{"compound": "Y2ZrN3", "space_group": "Immm", "method": "r²SCAN", "remark": "99% if the elements aren't told apart", "relative area of the most exposed facet family in the Wulff construction [%]": 65}
{"compound": "CoFe14Ge", "space_group": "Cmmm, orthorhombic", "method": "r²SCAN", "remark": "44% if the elements aren't told apart", "relative area of the most exposed facet family in the Wulff construction [%]": 26}
{"compound": "Mn4OsV5", "space_group": "P4/mmm, tetragonal", "method": "GGA-PBEsol", "remark": "61% if the elements aren't told apart", "relative area of the most exposed facet family in the Wulff construction [%]": 40}
{"compound": "CoFe14Ga", "space_group": "Cmmm, orthorhombic", "method": "r²SCAN", "remark": "43% if the elements aren't told apart", "relative area of the most exposed facet family in the Wulff construction [%]": 27}
{"compound": "Mn3Co3Ga2", "space_group": "R3m", "method": "r²SCAN", "remark": "49% if the elements aren't told apart", "relative area of the most exposed facet family in the Wulff construction [%]": 26}
{"compound": "C4DyGd", "space_group": "Cmmm, orthorhombic", "method": "r²SCAN", "remark": "74% if the elements aren't told apart", "relative area of the most exposed facet family in the Wulff construction [%]": 37}
{"compound": "HgPm4Se3", "space_group": "I4/mmm, tetragonal", "system": "face: (0 0 1)", "method": "GGA-PBEsol", "remark": "100% if the elements aren't told apart", "relative area of the most exposed facet family in the Wulff construction [%]": 67}
{"compound": "Bi4Sm5Te", "space_group": "I4/m, tetragonal", "method": "r²SCAN+rVV10", "remark": "100% if the elements aren't told apart", "relative area of the most exposed facet family in the Wulff construction [%]": 67}
{"compound": "Zr2AlGe", "space_group": "P21/m", "method": "r²SCAN", "remark": "56% if the elements aren't told apart", "relative area of the most exposed facet family in the Wulff construction [%]": 28}
{"compound": "Dy2PtSi3", "space_group": "Fmmm", "method": "r²SCAN", "remark": "92% if the elements aren't told apart", "relative area of the most exposed facet family in the Wulff construction [%]": 71}
{"compound": "AuCaLaSi3", "space_group": "Fmmm, orthorhombic", "method": "r²SCAN", "remark": "86% if the elements aren't told apart", "relative area of the most exposed facet family in the Wulff construction [%]": 59}
{"compound": "Ca3Mn4NdO12", "space_group": "Pm, monoclinic", "method": "r²SCAN", "remark": "44% if the elements aren't told apart", "relative area of the most exposed facet family in the Wulff construction [%]": 24}
{"compound": "Sb3Sc4Se", "space_group": "Cmmm, orthorhombic", "method": "r²SCAN+rVV10", "remark": "100% if the elements aren't told apart", "relative area of the most exposed facet family in the Wulff construction [%]": 68}
{"compound": "Hf4MgN5", "space_group": "I4/m, tetragonal", "method": "r²SCAN", "remark": "96% if the elements aren't told apart", "relative area of the most exposed facet family in the Wulff construction [%]": 63}
{"compound": "Fe5Ni2", "space_group": "C2/m, monoclinic", "method": "r²SCAN", "remark": "57% if the elements aren't told apart", "relative area of the most exposed facet family in the Wulff construction [%]": 19}
{"compound": "N6Sc5Ti", "space_group": "C2/m, monoclinic", "method": "r²SCAN", "remark": "100% if the elements aren't told apart", "relative area of the most exposed facet family in the Wulff construction [%]": 67}
{"compound": "Fe5Zn3", "space_group": "R-3m, rhombohedral", "method": "r²SCAN", "remark": "47% if the elements aren't told apart", "relative area of the most exposed facet family in the Wulff construction [%]": 24}
{"compound": "Ag13Ga2", "space_group": "P-1, triclinic", "method": "r²SCAN+rVV10", "remark": "51% if the elements aren't told apart", "relative area of the most exposed facet family in the Wulff construction [%]": 14}
{"compound": "Al5GeRu6", "space_group": "Cmmm, orthorhombic", "method": "r²SCAN+rVV10", "remark": "71% if the elements aren't told apart", "relative area of the most exposed facet family in the Wulff construction [%]": 44}
{"compound": "Ag5Cd7La", "space_group": "Imm2, orthorhombic", "method": "r²SCAN+rVV10", "remark": "26% if the elements aren't told apart", "relative area of the most exposed facet family in the Wulff construction [%]": 13}
{"compound": "Li6ZnPb", "space_group": "R-3m", "method": "r²SCAN+rVV10", "remark": "47% if the elements aren't told apart", "relative area of the most exposed facet family in the Wulff construction [%]": 38}
{"compound": "FeGe2Mn3", "space_group": "Ibam, orthorhombic", "method": "r²SCAN", "remark": "55% if the elements aren't told apart", "relative area of the most exposed facet family in the Wulff construction [%]": 30}
{"compound": "Ca8Bi5Te", "space_group": "I-4", "method": "r²SCAN+rVV10", "remark": "35% if the elements aren't told apart", "relative area of the most exposed facet family in the Wulff construction [%]": 15}
{"compound": "Tb4SiSe3", "space_group": "I4/mmm", "method": "r²SCAN", "remark": "96% if the elements aren't told apart", "relative area of the most exposed facet family in the Wulff construction [%]": 64}